DFT results

Formula & Case & Method & Remark & Result \\
\hline
F-decorated regular Ge-Ge bond near the Ge(001)/nitrided GeO2 interface & in the germanium, 1.1 Å away from interface 2 & r²SCAN & one site in one model; the passivant doesn't stay bonded at the defect; not checked against measurements & binding energy (positive if bound) relative to a free F atom (Fermi level at the CBM of Ge) 3.47 eV \\
oxygen vacancy with an added fluorine atom near the interface of monoclinic HfO2(001) deposited on amorphous SiO2 & d = 2.5 Å from interface 1 into m-HfO2 & HSE06 & one site in one model; not checked against measurements & binding energy (positive if bound) relative to a free F atom (charge +1 before and after) 6.62 eV; binding energy (positive if bound) relative to a free F atom (Fermi level at the VBM of monoclinic HfO2) 3.02 eV; binding energy (positive if bound) relative to a free F atom (Fermi level at mid-gap of monoclinic HfO2) 5.86 eV; binding energy (positive if bound) relative to a free F atom (Fermi level at the CBM of monoclinic HfO2) 3.61 eV \\